compound, case, method, remark, "adsorption energy with surface reaction, referenced to the gas-phase molecule (exothermic negative) [eV]"
"hexafluorobutadiene adsorbed on Si(100)-(2×1), with one NH2 and one H on each dimer, and every NH2 on the same side of the row", "coverage 0.85 per nm², reacted: C4H4N2F6 (with H4N2 from the surface, on Si)", ωB97M-V//r2SCAN+rVV10, not checked against measurements; other products may be lower, -1.44
"SiHCl3 adsorbed on hydroxylated monoclinic ZrO2(-111), with 4.5 bridging OH per nm²", "coverage 0.75 per nm², reacted: split into SiHCl2 (on O and Zr) and Cl (on Zr), 1 Si-Cl bond opened", r2SCAN+rVV10, not checked against measurements; other products may be lower, -2.29
"F2 adsorbed on hydroxylated monoclinic HfO2(-111), with 2.3 terminal OH, 2.3 bridging OH and 2.3 H2O per nm²", "coverage 0.76 per nm², reacted: split into 2 × F (on Hf), 1 F-F bond opened", HSE06-D3//r2SCAN+rVV10, not checked against measurements; other products may be lower, -3.62
atomic F adsorbed on α-cristobalite SiO2(101) with 4.9 NH2 per nm², "coverage 0.61 per nm², reacted: HF (with H from the surface, unbound)", ωB97M-V//r2SCAN+rVV10, "not checked against measurements; the surface is metastable, as it has a lower form; other products may be lower", -1.54
SiF4 adsorbed on bare rutile TiO2(110), "coverage 0.87 per nm², reacted: split into SiF3 (on O and Ti) and F (on Ti), 1 Si-F bond opened", HSE06-D3//r2SCAN+rVV10, not checked against measurements; depends on the slab's thickness; other products may be lower, -1.64
PhSH adsorbed on bare Mo(110), "coverage 0.89 per nm², reacted: split into C6H5S (on Mo) and H (on Mo), 1 S-H bond opened", r2SCAN+rVV10, this method missed its lab check; other products may be lower, -5.68
"AlHMe2 adsorbed on Ru(0001), with a quarter layer of O in hcp hollows (2×2)", "coverage 0.99 per nm², reacted: split into AlCH4 (on O and Ru) and CH3 (on Ru), 1 Al-C bond opened", vdW-DF2, "not checked against measurements; counts from the monomer, though the vapour can be largely dimers; other products may be lower", -1.61
H2S adsorbed on bare amorphous Al2O3, "coverage 0.90 per nm², reacted: split into SH (on Al) and H (on O), 1 S-H bond opened", rev-vdW-DF2//r2SCAN+rVV10, "not checked against measurements; one small patch, and a learned potential made the glass; other products may be lower", -1.60